NaAlSiS4 [I-4, #82] by DFT-PBEsol => formation energy from the elements -1.0 eV atom⁻¹
AuCu3-type YIn3 by DFT-r2SCAN => formation energy from the elements -0.5 eV atom⁻¹
CsPa2S6 [P4/mmm, #123] by r²SCAN+rVV10 => D_calc 4.55 g cm⁻³, energy relative to competing phases 210 meV atom⁻¹, crystal binding energy relative to isolated atoms 5.17 eV atom⁻¹, DOS at the Fermi level 0.43 per eV per atom
Mg6AuGa2 [P-62c, #190] by DFT-r2SCAN => hyperbolic window width ΔE 0.00 eV, C* 1, lightness index L* 91, colour coordinate a* 1, b* 1, smallest principal plasma frequency ħω_p 4.45 eV
Sn3O4 [P2_1/c, #14] by r²SCAN with independent particles and HSE06's gap => high-frequency dielectric constant ε∞ in the independent-particle approximation 5.10, Abbe value 9.4, difference in optical absorption threshold between polarizations 0.40 eV, theoretical maximum solar cell efficiency for a film 500 nm thick 4.4 %, α at λ = 589 nm 0.00 per μm
Ba2CaCu2O6 [I4/mmm, #139] by DFT-r2SCAN => formation energy from the elements -2.0 eV atom⁻¹
MoO3 [R3c, #161] by DFT-r2SCAN => hydrostatic piezoelectric charge coefficient 11.5 pC/N, minimum principal converse piezoelectric coefficient d with the field along the polar axis 2.0 pC/N, max. piezoelectric shear coefficient d_shear 342.1 pC/N, max. thickness-shear k² 77.2 %
NaCdPO4 [Pnma] by r²SCAN+rVV10 => formation energy from the elements -2.2 eV atom⁻¹
KLiTe [P4/nmm, #129] by r²SCAN+rVV10 => D_calc 3.27 g cm⁻³, energy relative to competing phases -69 meV atom⁻¹, crystal binding energy relative to isolated atoms 2.94 eV atom⁻¹
La2RuI [R-3m, #166] by r²SCAN+rVV10 => magnetization M 0.0 μB/atom
Sn2BrCl3 [P2_1/m, #11] by r²SCAN+rVV10 => computed direct gap Eg^dir 3.28 eV
MgRh6Ir [Fm-3m, #225] by DFT-PBEsol => D_calc 12.63 g cm⁻³, DOS at the Fermi level 0.97 per eV per atom
LiSbO3 [Pnna, #52] by r²SCAN, of the electrons alone, at long wavelengths => real part of the refractive index 1.883, n_max − n_min 0.129
Th5In3 [P6_3/mcm, #193] by DFT-r2SCAN => magnetization M 0.0 μB/atom
ScNbB4 [P6/mmm, #191], wavelength: 633, thickness: 10 by DFT-r2SCAN => b* 3, C* 3, flat-surface solar absorptance 44 %, visible light transmission (VLT) at 10 nm film thickness 21 %, hyperbolic window width ΔE 0.00 eV, reflectance contrast between polarisations at 633 nm 0 points
CaAuSb [P6_3mc, #186] by DFT-r2SCAN => formation energy from the elements -0.9 eV atom⁻¹
BaSbO2Cl [Cmcm] by r²SCAN+rVV10 => pressure derivative of the average refractive index (dn/dP) 13.29 10⁻³ per GPa, stress-optical constant C_max 11.82 per TPa, maximum acousto-optic figure of merit M2 for longitudinal waves 12.2 10⁻¹⁵ s³/kg, max. Brillouin FOM (n⁷p²/ρv) 251 10⁻⁹ m² s/kg
Sc3CrC4 [Immm, #71] by DFT-PBEsol => atomic volume 11 Å^3/atom
SbSeI [Pnma, #62] by optB86b-vdW => D_calc 5.72 g cm⁻³, energy relative to competing phases -38 meV atom⁻¹; vs measured: density 5.8 g/cm³ (single crystal)
Zr5Bi3P [P6_3/mcm, #193] by PBEsol, at 300 K with vibrations => PBEsol volume at 300 K including vibrational effects 21.77 Å^3/atom
KNb(BO3)2 [R-3, #148] by r²SCAN, of the electrons alone, at long wavelengths => n_max − n_min 0.319, real part of the refractive index 1.865
OsAsP [Pmn21] by r²SCAN+rVV10 => static k value 28
elpasolite Rb2NaLuF6 by DFT-r2SCAN => static k value 9
Rb3TaO4 [C2, #5] by DFT-r2SCAN => electronic part of the relative permittivity (εel) 2.50, lowest optical phonon frequency ω_opt(Γ) 55 cm-1, highest zone-centre phonon wavenumber with the longitudinal-optical (LO) correction 834 cm-1
Tl3SeI [I4mm] by r²SCAN+rVV10 => computed direct gap Eg^dir 0.71 eV
NaLaTa2O7 [I-4m2] by DFT-r2SCAN => atomic volume 15 Å^3/atom
Cs2LiAlP2 [Ibam, #72] by r²SCAN+rVV10 => magnetization M 0.0 μB/atom
BaPdSi3 [I4mm, #107] by isotropic Eliashberg theory in PBEsol => superconducting critical temperature Tc from the isotropic Eliashberg equations 1.2 K
delafossite LuAgO2 [R-3m] by DFT-HSE06 => computed Eg 3.5 eV
NaBrF4 [I4/mcm] by DFT-r2SCAN => magnetization M 0.0 μB/atom
KTa(PO4)2 [C2/m, #12] by r²SCAN+rVV10 => lowest optical phonon frequency ω_opt(Γ) 68 cm-1, highest zone-centre phonon wavenumber with the longitudinal-optical (LO) correction 1303 cm-1
Li2BaSnSe4 [I-42m, #121] by r²SCAN+rVV10 => formation energy from the elements -1.4 eV atom⁻¹